DFT results

harmonic transition-state theory on r2SCAN+rVV10//rev-vdW-DF2 gives the reaction Mo(CH3C(O)CHC(CH2)O)(acac)* → Mo(acac)* + CH3C(O)CHC(CH2)O* on Mo(111) (acac: acetylacetonate) (remark: the same calculation in rev-vdW-DF2 missed its lab check on barriers; close to its periodic image, so may depend on the cell's size; the barrier may be far too high, as the path may not begin at the reactant's lowest pose) a log10 k_f(200 °C) in s⁻¹ of 5.7, a log10 k_f(300 °C) in s⁻¹ of 7.0, a log10 k_f(400 °C) in s⁻¹ of 7.9 and a log10 of the site-normalized backward rate constant in s⁻¹ at unit coverages, 300 °C of 4.3.

harmonic transition-state theory on r2SCAN+rVV10//rev-vdW-DF2 predicts that acac loss from adsorbed Ru(acac)2(CO)2, giving Ru(acac)(CO)2* and acac*, over Ru(0001) at a precoverage of 12.6 Si atoms per nm² (1.59 nm² cell, acac: acetylacetonate) (remark: the same calculation in rev-vdW-DF2 missed its lab check on clean surfaces' barriers; the surface itself rearranges; an adsorbed state may be short-lived; the layer has a lower arrangement that the search missed; the search may have missed a lower arrangement of the layer; the path may rise further; only an estimate, as no saddle converged; may be too fast, as any rise to the separated fragments isn't counted) has a log10 k_f(200 °C) in s⁻¹ of 4.0, a log10 k_f(300 °C) in s⁻¹ of 5.4 and a log10 k_f(400 °C) in s⁻¹ of 6.5.

harmonic transition-state theory on RPBE//rev-vdW-DF2 predicts that the reaction Al(N(CH3)2)(acac)* → Al(acac)* + N(CH3)2* on Al/Cu-terminated θ-CuAl2(101) (acac: acetylacetonate) has a log10 k_f(200 °C) in s⁻¹ of 8.2, a log10 k_f(300 °C) in s⁻¹ of 9.2, a log10 k_f(400 °C) in s⁻¹ of 9.9 and a log10 of the site-normalized backward rate constant in s⁻¹ at unit coverages, 300 °C of 13.1.

harmonic transition-state theory on optB88-vdW//rev-vdW-DF2 gives Al(N(CH3)2)2* → Al(N(CH3)2)* + N(CH3)2* on the Al/Ru-terminated RuAl(110) surface (remark: the same calculation in rev-vdW-DF2 missed its lab check on barriers) a log10 k_f(200 °C) in s⁻¹ of 8.3, a log10 k_f(300 °C) in s⁻¹ of 9.4, a log10 k_f(400 °C) in s⁻¹ of 10.2 and a log10 of the site-normalized backward rate constant in s⁻¹ at unit coverages, 300 °C of 10.1.

harmonic transition-state theory on rev-vdW-DF2 gives the reaction Pt(CH3)3(Cp)* → Pt(cyclo[CCHCHCHCH])(CH3)3* + H* on Si-terminated PtSi(011) (axes b < a < c) precovered with 5.7 I per nm² (surface cell area 1.58 nm²) (remark: this method missed its lab check on clean surfaces' barriers; the surface itself rearranges; the layer rearranges into a higher form than its reference, and a lower one may exist; may be too fast, as any rise to the separated fragments isn't counted) a log10 k_f(200 °C) in s⁻¹ of -7.1, a log10 k_f(300 °C) in s⁻¹ of -3.8 and a log10 k_f(400 °C) in s⁻¹ of -1.6.

harmonic transition-state theory on rev-vdW-DF2 predicts that the reaction Al(CH3CH(CH2)CH3)3I* → Al(CH3CH(CH2)CH3)2I* + CH3CH(CH2)CH3* on Al-terminated D023-ZrAl3(110) (remark: this method missed its lab check on barriers; an adsorbate has partly split; an earlier saddle may be higher; the saddle is mainly another motion than the bond's breaking) has a log10 k_f(200 °C) in s⁻¹ of 3.4, a log10 k_f(300 °C) in s⁻¹ of 4.9 and a log10 k_f(400 °C) in s⁻¹ of 5.9.

harmonic transition-state theory on rev-vdW-DF2 gives the reaction Rh(CH2CHCHCH2)(Cp)* → Rh(CH2CHCCH2)(Cp)* + H* on Rh(211) precovered with 7.9 O per nm² (surface cell area 1.78 nm²) (remark: this method missed its lab check on clean surfaces' barriers; the surface itself rearranges; the layer rearranges into a higher form than its reference, and a lower one may exist; may be too fast, as any rise to the separated fragments isn't counted) a log10 k_f(200 °C) in s⁻¹ of 3.7, a log10 k_f(300 °C) in s⁻¹ of 5.5, a log10 k_f(400 °C) in s⁻¹ of 6.8 and a base-10 logarithm of the reaction probability per incident gas molecule at 300 °C, if not blocked by the layer of 0.0.

harmonic transition-state theory on rev-vdW-DF2 gives the reaction NiCp(NO)* → Ni(cyclo[CCHCHCHCH])(NO)* + H* on Ni/Si-terminated NiSi(111) precovered with 4.3 I per nm² (1.16 nm² cell) (remark: this method missed its lab check on clean surfaces' barriers; the layer rearranges into a higher form than its reference, and a lower one may exist; the barrier may be too high, as the path starts above the reactants' lowest state; may be too fast, as any rise to the separated fragments isn't counted) a log10 k_f(200 °C) in s⁻¹ of -8.7, a log10 k_f(300 °C) in s⁻¹ of -4.9 and a log10 k_f(400 °C) in s⁻¹ of -2.3.

harmonic transition-state theory on RPBE//rev-vdW-DF2 predicts that the reaction MoCl4(a) + H(a) → MoCl3(a) + HCl(a) on Si-terminated (112) tetragonal MoSi2 precovered to 7.3 H per nm² (surface cell area 1.24 nm²) (remark: the barrier may be too high, as the path starts above the reactants' lowest state; the surface itself rearranges; the layer rearranges into a higher form than its reference, and a lower one may exist; the barrier may be too low, as DFT didn't follow the whole path; only an estimate, as no saddle converged; may be too fast, as any rise to the separated fragments isn't counted) has a lg(k_f/s⁻¹) at 200 °C, site-normalised, unit coverages of -2.8, a lg(k_f/s⁻¹) at 300 °C, site-normalised, unit coverages of 0.1 and a lg(k_f/s⁻¹) at 400 °C, site-normalised, unit coverages of 2.1.

harmonic transition-state theory on rev-vdW-DF2 gives the reaction Co(acac)2* → Co(acac)* + acac* on Si-terminated CoSi2(111) precovered with 16.1 Si per nm² (1.49 nm² cell, acac: acetylacetonate) (remark: this method missed its lab check on clean surfaces' barriers; the barrier may be too high, as the path starts above the reactants' lowest state; the program warned about an electronic state; may be too fast, as any rise to the separated fragments isn't counted) a log10 k_f(200 °C) in s⁻¹ of 3.5, a log10 k_f(300 °C) in s⁻¹ of 5.3, a log10 k_f(400 °C) in s⁻¹ of 6.5 and a log10 γ at 300 °C, γ = reaction probability per gas-surface collision of 0.0.

harmonic transition-state theory on r2SCAN+rVV10//rev-vdW-DF2 predicts that the reaction AlCpCl* → AlCl* + (Cp)* on Al/Cu-terminated η2-CuAl(001) (axes b < c < a) (remark: the same calculation in rev-vdW-DF2 missed its lab check on barriers) has a log10 k_f(200 °C) in s⁻¹ of 7.5, a log10 k_f(300 °C) in s⁻¹ of 8.2, a log10 k_f(400 °C) in s⁻¹ of 8.8 and a log10 of the site-normalized backward rate constant in s⁻¹ at unit coverages, 300 °C of 7.8.

harmonic transition-state theory on r2SCAN+rVV10//rev-vdW-DF2 predicts that the reaction Al(iPr-amd)(CH3)* → Al(CH3)* + iPr-amd* on Co(0001) (iPr-amd: N,N'-diisopropylacetamidinate) (remark: the same calculation in rev-vdW-DF2 missed its lab check on barriers) has a log10 k_f(200 °C) in s⁻¹ of 5.8, a log10 k_f(300 °C) in s⁻¹ of 6.9, a log10 k_f(400 °C) in s⁻¹ of 7.7 and a log10 of the site-normalized backward rate constant in s⁻¹ at unit coverages, 300 °C of 6.8.

harmonic transition-state theory on RPBE//rev-vdW-DF2 gives the reaction MoCp2* → Mo(Cp)* + (Cp)* on Si-terminated Mo3Si(110) (remark: an adsorbate's ring lies on the surface, and has nearly left its metal) a log10 k_f(200 °C) in s⁻¹ of 13.0, a log10 k_f(300 °C) in s⁻¹ of 13.1 and a log10 k_f(400 °C) in s⁻¹ of 13.1.

harmonic transition-state theory on rev-vdW-DF2 predicts that the dissociation of adsorbed Ta(NH3)I5 to adsorbed TaI5 and NH3 on N-terminated ε-TaN(10-11) (remark: this method missed its lab check on barriers; the path may rise further; only an estimate, as no saddle converged; a reactant or product has no intact minimum; further bonds break past the saddle) has a log10 k_f(200 °C) in s⁻¹ of 12.2, a log10 k_f(300 °C) in s⁻¹ of 12.4 and a log10 k_f(400 °C) in s⁻¹ of 12.5.

harmonic transition-state theory on rev-vdW-DF2 gives the reaction RuH(PF3)2* → RuH(PF3)* + PF3* on the Ru/Si termination of CsCl-type RuSi(110) precovered by Si at 12.3 per nm² (surface cell area 0.97 nm²) (remark: this method missed its lab check on clean surfaces' barriers; the surface itself rearranges) a log10 k_f(200 °C) in s⁻¹ of 2.1, a log10 k_f(300 °C) in s⁻¹ of 4.1, a log10 k_f(400 °C) in s⁻¹ of 5.5 and a log10 of the site-normalized backward rate constant in s⁻¹ at unit coverages, 300 °C of 7.2.

harmonic transition-state theory on optB88-vdW//rev-vdW-DF2 predicts that CCHCHCC* dissociation into CHCC* and CHC* on Cu(111) (remark: the same calculation in rev-vdW-DF2 missed its lab check on barriers) has a log10 k_f(200 °C) in s⁻¹ of -7.5, a log10 k_f(300 °C) in s⁻¹ of -3.8, a log10 k_f(400 °C) in s⁻¹ of -1.2 and a log10 of the site-normalized backward rate constant in s⁻¹ at unit coverages, 300 °C of 8.3.

harmonic transition-state theory on r2SCAN+rVV10//rev-vdW-DF2 predicts that the reaction Co(iPr-amd)2* → Co(CH3CH(CH3)NC(CH3)NC(CH3)CH3)(iPr-amd)* + H* on Co/Si-terminated CoSi(100) precovered with 3.8 I per nm² (1.56 nm² cell, iPr-amd: N,N'-diisopropylacetamidinate) (remark: the same calculation in rev-vdW-DF2 missed its lab check on clean surfaces' barriers; the energy of spin polarization is rev-vdW-DF2's; the program warned about an electronic state; the search may have missed a lower arrangement of the layer; the slab's lower magnetic state isn't used; may be too fast, as any rise to the separated fragments isn't counted; may be off by tenths of an eV, from the treatment of spin; may be bound too weakly, as this method favours another spin) has a log10 k_f(200 °C) in s⁻¹ of 6.4, a log10 k_f(300 °C) in s⁻¹ of 7.4 and a log10 k_f(400 °C) in s⁻¹ of 8.1.

harmonic transition-state theory on rev-vdW-DF2 predicts that the reaction AlH3(N(CH3)3)* → AlH2(N(CH3)3)* + H* on Al-terminated γ-TiAl(110) precovered with 6.6 I per nm² (1.37 nm² cell) (remark: this method missed its lab check on clean surfaces' barriers; the layer rearranges into a higher form than its reference, and a lower one may exist; it may split as it lands; the surface itself rearranges; may include a further rebuilding of the surface; no saddle was found on the path; may be too fast, as any rise to the separated fragments isn't counted) has a log10 k_f(200 °C) in s⁻¹ of 12.2, a log10 k_f(300 °C) in s⁻¹ of 12.3 and a log10 k_f(400 °C) in s⁻¹ of 12.5.

harmonic transition-state theory on RPBE//rev-vdW-DF2 gives the reaction Sc(Me-amd)Cp2* → Sc(CH3NC(CH3)NCH2)Cp2* + H* on Sc/Si-terminated ScSi(010) (axes c < a < b) (Me-amd: N,N'-dimethylacetamidinate) (remark: an adsorbate's ring lies on the surface, and has nearly left its metal; further bonds break past the saddle) a log10 k_f(200 °C) in s⁻¹ of 3.1, a log10 k_f(300 °C) in s⁻¹ of 4.9, a log10 k_f(400 °C) in s⁻¹ of 6.2 and a log10 of the site-normalized backward rate constant in s⁻¹ at unit coverages, 300 °C of 0.7.

harmonic transition-state theory on RPBE//rev-vdW-DF2 predicts that the reaction Ni(tmeda)Cl2* → Ni(CH3N(CH2)CH2CH2N(CH3)CH3)Cl2* + H* on Al-terminated NiAl(100) (tmeda: tetramethylethylenediamine) (remark: the program warned about an electronic state; may be bound too weakly, as this method favours another spin; the barrier may be far too high, as the path may not begin at the reactant's lowest pose; it probably has a faster way to split) has a log10 k_f(200 °C) in s⁻¹ of 1.9, a log10 k_f(300 °C) in s⁻¹ of 4.1, a log10 k_f(400 °C) in s⁻¹ of 5.7, a log10 of the site-normalized backward rate constant in s⁻¹ at unit coverages, 300 °C of -2.9 and a log10 γ at 300 °C, γ = reaction probability per gas-surface collision of 0.0.

harmonic transition-state theory on optB88-vdW//rev-vdW-DF2 predicts that CH3CH(CH3)O elimination from surface-bound Ti(CH3CH(CH3)O)4, giving adsorbed Ti(CH3CH(CH3)O)3 and adsorbed CH3CH(CH3)O, on Si/Ti-terminated Ti5Si3(0001) (remark: the same calculation in rev-vdW-DF2 missed its lab check on barriers; the program warned about an electronic state) has a log10 k_f(200 °C) in s⁻¹ of 9.3, a log10 k_f(300 °C) in s⁻¹ of 9.9, a log10 k_f(400 °C) in s⁻¹ of 10.4, a log10 of the site-normalized backward rate constant in s⁻¹ at unit coverages, 300 °C of -4.7 and a log10 γ at 300 °C, γ = reaction probability per gas-surface collision of 0.0.

harmonic transition-state theory on rev-vdW-DF2 gives the reaction SiH3Cl* → SiH3* + Cl* on Si-terminated NiSi2(111) precovered with 5.2 CH2CHCH2 per nm² (surface cell area 1.15 nm²) (remark: this method missed its lab check on clean surfaces' barriers; the surface itself rearranges; the layer has a lower arrangement that the search missed; the layer rearranges into a higher form than its reference, and a lower one may exist; the search may have missed a lower arrangement of the layer; only an estimate, as no saddle converged) a log10 k_f(200 °C) in s⁻¹ of -12.6, a log10 k_f(300 °C) in s⁻¹ of -8.5, a log10 k_f(400 °C) in s⁻¹ of -5.6 and a log10 of the site-normalized backward rate constant in s⁻¹ at unit coverages, 300 °C of -10.1.

harmonic transition-state theory on r2SCAN+rVV10//rev-vdW-DF2 gives the reaction CH4* → CH3* + H* on Si-terminated C54-TiSi2(111) precovered with 10.3 CH3 per nm² (surface cell area 1.36 nm²) (remark: the same calculation in rev-vdW-DF2 missed its lab check on clean surfaces' barriers; the surface itself rearranges; the layer rearranges into a lower form than its reference; the layer has a lower arrangement that the search missed; the barrier may be too high, as the path starts above the reactants' lowest state; counts from the reactant's rearranged layer; the top may be too high, as its layer is in a higher form than the reactant's; may include a further rebuilding of the surface) a log10 k_f(200 °C) in s⁻¹ of -25.0, a log10 k_f(300 °C) in s⁻¹ of -19.0 and a log10 k_f(400 °C) in s⁻¹ of -14.8.

harmonic transition-state theory on RPBE//rev-vdW-DF2 predicts that Ni(CH3N(CH2)CH2CH2N(CH3)CH3)Cl2(ad) → NiCl2(ad) + CH3N(CH2)CH2CH2N(CH3)CH3(ad) on Ni2Al3(10-11) (Al-terminated) has a log10 k_f(200 °C) in s⁻¹ of 9.0, a log10 k_f(300 °C) in s⁻¹ of 9.7, a log10 k_f(400 °C) in s⁻¹ of 10.2 and a log10 of the site-normalized backward rate constant in s⁻¹ at unit coverages, 300 °C of 3.7.

harmonic transition-state theory on r2SCAN+rVV10//rev-vdW-DF2 predicts that the reaction Ni(CO)4* → Ni(CO)3* + CO* on Ni-terminated δ-Ni2Si(100) (axes b < a < c) precovered with 5.7 CH3 per nm² (surface cell area 1.05 nm²) (remark: the same calculation in rev-vdW-DF2 missed its lab check on clean surfaces' barriers; the layer rearranges into a higher form than its reference, and a lower one may exist; it may split as it lands; the saddle is mainly another motion than the bond's breaking; may be too fast, as any rise to the separated fragments isn't counted) has a log10 k_f(200 °C) in s⁻¹ of 8.7, a log10 k_f(300 °C) in s⁻¹ of 9.3 and a log10 k_f(400 °C) in s⁻¹ of 9.8.

harmonic transition-state theory on RPBE//rev-vdW-DF2 gives decomposition of adsorbed HCOOH to adsorbed HCO and adsorbed OH on Ir(211) with 12.8 preadsorbed F atoms per nm² (surface cell area 1.09 nm²) (remark: the barrier may be too high, as the path starts above the reactants' lowest state; the layer rearranges into a higher form than its reference, and a lower one may exist) a log10 k_f(200 °C) in s⁻¹ of -15.5, a log10 k_f(300 °C) in s⁻¹ of -10.7, a log10 k_f(400 °C) in s⁻¹ of -7.3 and a base-10 logarithm of the reaction probability per incident gas molecule at 300 °C, if not blocked by the layer of -26.5.

harmonic transition-state theory on RPBE//rev-vdW-DF2 gives ScI3* → ScI2* + I* on H-precovered Al/Sc-terminated Al3Sc(111) (10.3 H/nm²) (surface cell area 1.16 nm²) (remark: the barrier may be too high, as the path starts above the reactants' lowest state; the saddle has no imaginary mode on a rigid slab; may be too fast, as any rise to the separated fragments isn't counted) a log10 k_f(200 °C) in s⁻¹ of 2.1, a log10 k_f(300 °C) in s⁻¹ of 3.8, a log10 k_f(400 °C) in s⁻¹ of 5.1 and a base-10 logarithm of the reaction probability per incident gas molecule at 300 °C, if not blocked by the layer of -2.2.